Crystal, Space group, System, Functional, Result, observed
PdTe5, P2/m, -, r²SCAN+SOC, density of states within about 0.2 eV of the Fermi level 0.381 states/eV per atom, -
ordered Mg0.2Cd0.4Zn0.4S, Imm2, +1% (001) biaxial strain, r2SCAN meta-GGA, volume 22.5 Å³/atom, -
Ga2NbTi3N2, P3m1, -, r²SCAN+SOC, energy of formation -1.21 eV/atom, -
hexagonal La2O3, P-3m1, +0.8% biaxial strain in the (10-10) plane, r2SCAN meta-GGA, "energy relative to the unstrained cell 0.656 meV/atom; mean in-plane stress, positive in tension 0.915 GPa", -
ordered Ga1.5Al0.5PN, Cmm2, -, r2SCAN meta-GGA, volume 15.3 Å³/atom, -
HfSiO4, I41/amd, -3% uniaxial strain along [110], DFT (PBEsol), computed band gap 5.29 eV, unstrained HfSiO4 (amorphous): band gap = 6.0 eV
B3N2P, I-4m2, -, r2SCAN meta-GGA, lattice constant a 2.785 Å; lattice constant c 11.87 Å; density 3.299 g/cm³; mean distance to the nearest neighbour 1.676 Å; shortest distance from P to its first shell of neighbours 1.862 Å; longest distance from P to its first shell of neighbours 1.862 Å, -
lanthanum hafnate (La2Hf2O7), C2/m, -, r²SCAN+D3(BJ)-ATM, energy of formation -3.69 eV/atom, -